Task: estimate the r2SCAN+D3(BJ) result for cubic Zr₃Ru₄Ge (space group No. 229).
Answer: enthalpy of formation -0.69 eV/atom

Task: estimate the DFT (PBEsol) result for tetragonal SnIn₂MgN₄ (space group No. 121).
Answer: enthalpy of formation -0.20 eV/atom